DFT results

1. (11-20)-oriented B$_2$NP surface (space group No. 160), slab thickness = 5.8 Å: DFT-PBEsol (remark: doubtful: it includes the strain energy of another functional's geometry) surface energy γ 0.21 J/m2
2. (0 1 0)-oriented Cu$_2$SnS$_3$ surface (space group No. 9), slab thickness = 17.1 Å: DFT-PBEsol electron affinity (EA) 4.91 eV